Simulation summary

compound, case, method, remark, result
"freestanding (111)-oriented Hf0.5Zr0.5O2 thin film 6 cation layers thick, cut from the ferroelectric orthorhombic Pca2_1 phase", "polar along c, Hf and Zr ordered in alternate layers, positive face carrying 1 extra OH⁻ and negative face 1 extra H⁺ per 45 Å²", one-shot HSE06 on r2SCAN+rVV10 orbitals and geometries, not checked against measurements; sensitive to the arrangement of H; the k-mesh can miss a band edge, "electron affinity χ of the positively poled surface, referenced to the bulk conduction band minimum 2.00 eV; electron affinity χ of the negatively poled surface, referenced to the bulk conduction band minimum 1.36 eV"
a free-standing (010) film of 6 cation layers cut from polar orthorhombic (Pca21) HfO2, "polar axis c, with 2 × (O added as a peroxide) on each face per 26 Å² cell", r2SCAN+rVV10, not checked against measurements; the k-mesh can miss a band edge, E_vac − E_CBM(bulk) at the surface with the higher vacuum level 4.54 eV; bulk-based EA of the surface with the lower E_vac 3.25 eV
a free-standing (010) film of 4 cation layers cut from polar orthorhombic (Pca21) ZrO2, "polar axis c, in-plane lattice relaxed, with areas as cut, bare", HSE06 on r2SCAN+rVV10 geometries, not checked against measurements; the k-mesh can miss a band edge, "mean electron affinity χ of the two faces, referenced to the bulk conduction band minimum 3.06 eV"
4-cation-layer unsupported (101) slab of anatase TiO2 (space group I41/amd), "εxx = εyy = +2%, clean slab", r2SCAN+rVV10, not checked against measurements; the k-mesh can miss a band edge, "mean electron affinity χ of the two faces, referenced to the bulk conduction band minimum 5.25 eV"
"7-cation-layer CeO2(110) slab (fluorite, Fm-3m) in vacuum", clean slab, r2SCAN+rVV10, not checked against measurements; the k-mesh can miss a band edge, "mean electron affinity χ of the two faces, referenced to the bulk conduction band minimum 3.32 eV"